- ZrSnO4 [P212121]: HSE (remark: doubtful: it includes the strain energy of another functional's geometry) ZrO₂–SnO₂ mixing energy (Pbca endmembers as reference) 14.67 meV per atom